Calculated properties

Within r2SCAN meta-GGA, a (110)-oriented surface of KNa11BiNb3O16 [Cm] is found to have a surface energy of 0.89 J/m².
A (112)-oriented surface of ZrGa2Ge [I-4m2] was studied in r2SCAN meta-GGA, where its surface energy equals 0.97 J/m².
Within r2SCAN meta-GGA, a (001)-oriented surface of NbNi5Zn2Sb2 [I4/mmm] is found to have a surface energy of 0.59 J/m².
A (0001)-oriented surface of Cs4Nb20S41 [R3m] was studied in r2SCAN+rVV10, where its surface energy equals 0.19 J/m².
Within r2SCAN meta-GGA, a (001)-oriented surface of CsNaGe2O5 [P21/c] (alternate slab termination) is found to have a surface energy of 0.37 J/m².
Within r2SCAN+rVV10, a (213)-oriented surface of LiCu2SbS4 [I-42m] (remark: may be polar) is found to have a surface energy of 0.56 J/m².
Within r2SCAN meta-GGA, the (01-15) surface of TaW2Mo2 [R-3m] is found to have a surface energy of 3.22 J/m².
A (211)-oriented surface of Ce2Y2O7 [Fd-3m] was studied in r2SCAN+rVV10, where its surface energy equals 1.12 J/m².
Within DFT (PBEsol), a (10-10)-oriented surface of Sc15VReRu8Pt7 [R3m] is found to have a surface energy of 2.17 J/m².
The (110) surface of Be2BPN4 [Pc] was studied in r2SCAN meta-GGA, where its surface energy equals 1.65 J/m².
A (211)-oriented surface of Sr2TiGeO6 [P4/mmm] was studied in r2SCAN meta-GGA, where its surface energy equals 1.29 J/m².
A (10-1)-oriented surface of NaY5W12O32 [P2/m] was studied in r2SCAN meta-GGA (remark: may be polar), where its surface energy equals 0.96 J/m².
A (001)-oriented surface of AgBi11Ta4O28 [P1] was studied in r2SCAN meta-GGA, where its surface energy equals 0.64 J/m².
Within r2SCAN meta-GGA, a (112)-oriented surface of Be2GaVN4 [I-42m] is found to have a surface energy of 2.08 J/m².
A (001)-oriented surface of Pd2Cu10AgAu11 [P4/mmm] was studied in r2SCAN meta-GGA, where its surface energy equals 0.92 J/m².
Within r2SCAN meta-GGA, the (01-18) surface of MgCu3 [R3m] is found to have a surface energy of 1.43 J/m².
A (10-1)-oriented surface of ScAl3N4 [Cm] was studied in r2SCAN meta-GGA, where its surface energy equals 1.94 J/m².
Within r2SCAN meta-GGA, a (01-12)-oriented surface of Sc2SnO [P3121] (remark: perhaps lowered by a distortion) is found to have a surface energy of 1.02 J/m².
Within r2SCAN meta-GGA, a (111)-oriented surface of chalcopyrite BeGeP2 (remark: may be polar) is found to have a surface energy of 1.29 J/m².
Within r2SCAN meta-GGA, a (041)-oriented surface of Ni2PtGa3 [Cmmm] (spin-unpolarized) is found to have a surface energy of 1.53 J/m².
A (102)-oriented surface of Os2Te3Se [P21] was studied in r2SCAN+rVV10, where its surface energy equals 1.31 J/m².
The (111) surface of La5Al3Ti3O18 [C2/m] was studied in r2SCAN meta-GGA, where its surface energy equals 1.38 J/m².
A (001)-oriented surface of Ta2Mo16H3Te24 [P-1] was studied in r2SCAN meta-GGA, where its surface energy equals 0.30 J/m².
Within DFT (PBEsol), the (130) surface of CaHf4N6 [Cmcm] is found to have a surface energy of 1.54 J/m².